DFT results

PBE+D3 gives a rhombohedral Al2PSb(11-20) slab [#160] (4.1 Å film) (remark: doubtful: it includes the strain energy of another functional's geometry) a surface formation energy of 0.62 J m⁻².
PBEsol predicts that the (010) surface of příbramite (CuSbSe2) [Pnma] (6.1 Å film) (remark: doubtful: it includes the strain energy of another functional's geometry) has a surface formation energy of 0.49 J m⁻².
EAM (force field) predicts that a rhombohedral Al3Cu(010) slab [#166] (5.6 Å film) has a surface formation energy of 1.18 J m⁻².
SevenNet-0 (machine-learned potential) predicts that a tetragonal Al2Sc3N5(110) slab [#139] (4.3 Å film) has a surface formation energy of 0.91 J m⁻².
PET-OMat-S (machine-learned potential) predicts that the (10-10) surface of Mg2Zn [P-62m] (4.6 Å film) has a surface formation energy of 0.71 J m⁻².
PET-MAD-S 1.6 (machine-learned potential) predicts that the (010) surface of TaWMo [Cmmm] (6.8 Å film) has a surface formation energy of 3.26 J m⁻².
BLYP predicts that an orthorhombic NiPdGeSi(100) slab [#31] (5.2 Å film) (remark: doubtful: it includes the strain energy of another functional's geometry) has a surface formation energy of 0.95 J m⁻².
PBE predicts that a hexagonal TiAs(11-20) slab [#194] (5.5 Å film) has a surface formation energy of 1.38 J m⁻².